DFT results

orthorhombic Ba6NaCd2In3 (space group No. 71), (010) in-plane biaxial strain of +2% by N12 => density of states within about 0.4 eV of the Fermi level 0.843 states/eV per atom, energy relative to the unstrained cell 2.940 meV/atom, mean in-plane stress, positive in tension 0.597 GPa